r2SCAN+rVV10 run on a free-standing (111) film of 5 cation layers cut from polar orthorhombic (Pca21) Hf0.5Zr0.5O2, polar axis c, Hf and Zr in alternate planes, at -1.5% biaxial strain, bare (remark: not checked against measurements) finished: avg. O bond length (O CN = 2, negative polar face) = 1.99 Å, mean atoms-in-molecules (AIM) charge per O atom bonded to 2 cations at the negative (P−) polar face = -1.25 e, avg. O bond length (O CN = 3, negative polar face) = 2.13 Å, mean atoms-in-molecules (AIM) charge per O atom bonded to 3 cations at the negative (P−) polar face = -1.33 e, avg. O bond length (O CN = 4, negative polar face) = 2.19 Å, mean atoms-in-molecules (AIM) charge per O atom bonded to 4 cations at the negative (P−) polar face = -1.34 e